First-principles data

- gaseous WCl5(NEtMe), name: pentachloro(ethylmethylamido)tungsten: ωB97M-V without VV10//ωB97X-D3(BJ) permanent dipole moment 5.87 D
- gaseous Zn(NMe2): PBE0-D3(BJ) permanent dipole moment 0.40 D, ε_HOMO -5.56 eV, calculated HOMO–LUMO gap 2.89 eV, zero-point correction 210.8 kJ mol⁻¹, standard entropy S° at 298 K 327 J/(mol K), harmonic IR peak position of the most intense band 2951 cm⁻¹